Calculated properties

RPBE//rev-vdW-DF2 predicts that Ni(111) with adsorbed CH$_2$CH (remark: the same calculation in rev-vdW-DF2 missed its lab check) has an E$_f$ (vs. CH$_4$(g), H$_2$(g)) of 2.69 eV.

rev-vdW-DF2 predicts that C$_2$H$_5$ on the γ-TiAl(110) surface terminated by Al (remark: this method missed its lab check) has an E$_f$ (vs. CH$_4$(g), H$_2$(g)) of 1.26 eV.

RPBE//rev-vdW-DF2 gives H adatom on the Ir(211) surface with an initial NH areal density of 9.1 nm⁻² (surface cell area 1.09 nm²) (remark: the same calculation in rev-vdW-DF2 missed its lab check on clean surfaces; the layer rearranges into a higher form than its reference, and a lower one may exist) a formation energy relative to H$_2$(g) of -0.14 eV and a change in adsorbate binding energy from the clean surface (positive = weakened, negative = strengthened) of 0.51 eV.

HISS gives the chlorine-on-oxygen substitutional defect in amorphous indium-gallium-zinc oxide (In:Ga:Zn molar ratio of 2:1:2) (fourfold-coordinated O site, originally 1.94 Å from Ga, 1.98 and 1.99 Å from two Zn, 2.22 Å from In, Fermi level at the bottom of the conduction band, ½Cl$_2$ and ½O$_2$ as references) (remark: a learned potential made the glass; not checked against measurements; one site in one model) a defect formation energy, q = +1 of 2.54 eV.

r2SCAN+rVV10//rev-vdW-DF2 gives Al(CH$_3$)$_2$Cl$_2$ on Al-terminated RuAl(100) (remark: the same calculation in rev-vdW-DF2 missed its lab check) a formation energy (reference phases: Al(s), CH$_4$(g), HCl(g), H$_2$(g)) of -3.64 eV.

r2SCAN gives a-Ga$_2$O$_3$ with interstitial O (site that forms a peroxide in charge state 0, with O–Ga bond lengths of 1.97 and 1.98 Å for one O and 1.94 and 1.95 Å for the other, E$_F$ at the CBM, referenced to ½O$_2$) (remark: a learned potential made the glass; not checked against measurements, and a related check on crystals missed; a single hole may be bound too weakly; one site in one model) a defect formation energy, q = -1 of -0.52 eV.

r2SCAN+rVV10//rev-vdW-DF2 predicts that Mo(CH$_3$NCH$_2$)(ads) on β-Mo$_2$N(001) (Mo/N-term.) (remark: the same calculation in rev-vdW-DF2 missed its lab check) has a formation energy (reference phases: Mo(s), CH$_4$(g), NH$_3$(g), H$_2$(g)) of 2.85 eV.

r2SCAN+rVV10//rev-vdW-DF2 predicts that PH2 adsorbed on Si-terminated CoSi2(111) (remark: the same calculation in rev-vdW-DF2 missed its lab check) has an E$_f$ (vs. PH$_3$(g), H$_2$(g)) of -1.33 eV.

DD-PBE0 predicts that fluorine substituting for oxygen in amorphous InGaZnO$_4$ generated with a cooling rate of 3 K/ps (fourfold-coordinated O site, originally 1.90 Å from Ga, 1.92 and 2.01 Å from two Zn, 2.30 Å from In, Fermi level at the bottom of the conduction band, ½F$_2$ and ½O$_2$ as references) (remark: a learned potential made the glass; not checked against measurements; one site in one model; a lower form of another sort isn't counted) has a defect formation energy, q = -1 of 1.43 eV.

r2SCAN+rVV10//rev-vdW-DF2 gives Ru(10$\bar{1}$1) with adsorbed CH$_3$CH$_2$CH$_2$C (remark: the same calculation in rev-vdW-DF2 missed its lab check) an E$_f$ (vs. CH$_4$(g), H$_2$(g)) of 1.66 eV.

HSE06 predicts that N-doped amorphous In-Ga-O (one N_O, In:Ga = 1:2) (O site with d(O–Ga) = 1.84 Å and d(O–In) = 2.11, 2.19 Å in the defect-free cell, ε$_F$ at CBM, μ = ½E(N$_2$) and ½E(O$_2$)) (remark: a learned potential made the glass; not checked against measurements, and a related check on crystals missed; a single hole may be bound too weakly; one site in one model) has a defect formation energy, q = 0 of 4.57 eV.

r2SCAN gives the nitrogen-on-oxygen substitutional defect in amorphous indium-gallium-zinc oxide (In:Ga:Zn molar ratio of 3:1:1) (replacing O that was bonded to In at 2.10, 2.18, 2.23 and 2.40 Å, Fermi energy at the conduction band edge, with respect to ½N$_2$ and ½O$_2$) (remark: a learned potential made the glass; not checked against measurements, and a related check on crystals missed; a single hole may be bound too weakly; one site in one model) a defect formation energy, q = 0 of 4.79 eV.

HSE06 predicts that the nitrogen-on-oxygen substitutional defect in amorphous indium-gallium-zinc oxide (In:Ga:Zn molar ratio of 10:1:1) (O site with d(O–Zn) = 2.03 Å and d(O–In) = 2.13, 2.16, 2.37 Å in the defect-free cell, ε$_F$ at CBM, μ = ½E(N$_2$) and ½E(O$_2$)) (remark: a learned potential made the glass; not checked against measurements, and a related check on crystals missed; a single hole may be bound too weakly; one site in one model) has a defect formation energy, q = 0 of 4.56 eV.

HISS predicts that interstitial H near the interface of pseudomorphic Si$_{0.5}$Ge$_{0.5}$ on Si(001) (6.8 Å into the Si from interface 1, bonded to 2 Si at charge +1, bonded to 1 Si at charge -1, Fermi level at the VBM of Si0.5Ge0.5, against H2 molecules) (remark: one site in one model; not checked against measurements) has a formation energy (q = +1) of 1.23 eV, a formation energy (q = 0) of 1.87 eV and a formation energy (q = -1) of 2.24 eV.

rev-vdW-DF2 predicts that CH2OH adsorbed on Rh(111) precovered with 7.0 Cl per nm² (1.01 nm² cell) (remark: this method missed its lab check on clean surfaces) has a formation energy referenced to gas-phase CH$_4$, H$_2$O and H$_2$ of 1.41 eV and a change in adsorbate binding energy from the clean surface (positive = weakened, negative = strengthened) of 0.51 eV.

r2SCAN gives F at an interstitial site in amorphous In-Ga-Zn oxide (In:Ga:Zn = 1:1:2 at. ratio) (mean over sites, Fermi level at the conduction band minimum, against ½F$_2$) (remark: a learned potential made the glass; not checked against measurements) a defect formation energy, q = -1 of -3.19 eV.

HISS predicts that Cl-doped amorphous In-Ga-O (one Cl_O, In:Ga = 1:5) (O site originally coordinated by three Ga at 1.83, 1.95 and 1.95 Å, Fermi level at the CBM, relative to ½Cl$_2$ and ½O$_2$) (remark: a learned potential made the glass; not checked against measurements; one site in one model) has a defect formation energy, q = +1 of 2.50 eV and a defect formation energy, q = -1 of 2.86 eV.

RPBE//rev-vdW-DF2 predicts that CH$_2$* on the N-terminated ε-TaN(10$\bar{1}$1) surface (remark: the same calculation in rev-vdW-DF2 missed its lab check) has an E$_f$ (vs. CH$_4$(g), H$_2$(g)) of 0.46 eV.

HSE06 (relaxed in HSE06) gives N-doped amorphous Ga-Zn-O (one N_O, Ga:Zn = 1:1) (O site with d(O–Ga) = 1.83 Å and d(O–Zn) = 1.97, 2.07, 2.31 Å in the defect-free cell, ε$_F$ at CBM, μ = ½E(N$_2$) and ½E(O$_2$)) (remark: a learned potential made the glass; not checked against measurements, and a related check on crystals missed; one site in one model) a defect formation energy, q = +1 of 6.17 eV, a defect formation energy, q = 0 of 4.74 eV and a defect formation energy, q = -1 of 3.54 eV.

DD-PBE0 gives Cl-doped amorphous In-Ga-O (one Cl_O, In:Ga = 2:1) (at an O site with original Ga–O bonds of 1.87 and 1.89 Å and In–O bonds of 2.41 and 2.47 Å, E$_F$ at the CBM, referenced to ½Cl$_2$ and ½O$_2$) (remark: a learned potential made the glass; not checked against measurements; one site in one model) a defect formation energy, q = +1 of 2.60 eV and a defect formation energy, q = -1 of 3.33 eV.

r2SCAN+rVV10//rev-vdW-DF2 predicts that Ni(CH$_3$C(O)CHC(CH$_2$)O) adsorbed at the (111) face of NiSi$_2$ with Si termination (remark: the same calculation in rev-vdW-DF2 missed its lab check) has a formation energy (reference phases: Ni(s), CH$_4$(g), H$_2$O(g), H$_2$(g)) of 4.43 eV.

HISS predicts that interstitial O in amorphous In-Ga-Zn oxide (In:Ga:Zn = 2:3:1) (at a site where it rests at charge 0 as a peroxide ion, with O bonded to Ga at 1.89 Å, In at 2.37 Å, and O bonded to Ga at 1.94 Å, In at 2.20 Å, Fermi level at the conduction band minimum, against ½O2) (remark: a learned potential made the glass; not checked against measurements, and a related check on crystals missed; a single hole may be bound too weakly; one site in one model) has a defect formation energy, q = -1 of 0.21 eV.

rev-vdW-DF2 predicts that NH adsorbed on Co/Si-terminated CoSi(100) (remark: this method missed its lab check) has an E$_f$ (vs. NH$_3$(g), H$_2$(g)) of -0.11 eV.

r2SCAN+rVV10//rev-vdW-DF2 gives Ti(N(CH3)2)2(HCl)(NH2)Cl adsorbed on N/Ti-terminated TiN(100) (remark: the same calculation in rev-vdW-DF2 missed its lab check) a formation energy referenced to solid Ti and gas-phase CH$_4$, NH$_3$, HCl and H$_2$ of -3.12 eV.